| Formula | Symmetry | Method | avg. NN distance at the Ge site (8 neighbors) [Å] |
|---|---|---|---|
| Ir₂PtNiGe₄ | Pm, monoclinic | PBE | 2.655 |